Calculated properties

[r²SCAN] AcCo₂Ni₃ intermetallic (Pmma): bulk modulus B = 110 GPa
[r²SCAN] Ag₇Zn₇Fe₃GaO₃F₂₇ (P3): bulk modulus B = 99 GPa
[r²SCAN] ScHfPt₆ intermetallic (Fm-3m): bulk modulus B = 236 GPa
[r²SCAN] Ni3PdPt2 (P4/mmm): bulk modulus B = 220 GPa
[r²SCAN] Sr15Ni5O24 (Pmmm): bulk modulus B = 114 GPa
[r²SCAN] barium cobalt phosphide Ba₂Co₅P₄ (C2/m): bulk modulus B = 90 GPa
[r²SCAN] NaLaTaMoO₆ (P2₁): bulk modulus B = 161 GPa
[r2SCAN+U] lanthanum chromium oxide La₄Cr₄O₁₁ (Pm): bulk modulus B = 155 GPa
[r²SCAN] VPd6Ag (Fm-3m): bulk modulus B = 168 GPa
[r2SCAN+U+rVV10] titanium tungsten oxide TiW₂O₆ (P4₂/mnm): bulk modulus B = 261 GPa
[r²SCAN] NbFe4Ru2Al5 (P2/m): bulk modulus B = 155 GPa
[r²SCAN] Mn₃Be intermetallic (I4/mmm): bulk modulus B = 76 GPa
[r²SCAN] Mn₃Ir₂₅ intermetallic (R3): bulk modulus B = 332 GPa
[r²SCAN] NaTaO2 (P63/mmc): bulk modulus B = 172 GPa
[r²SCAN] ZnAl2S4 (I-4): bulk modulus B = 52 GPa
[r2SCAN+U+rVV10] molybdenum fluoride MoF₅ (C2/m): bulk modulus B = 18 GPa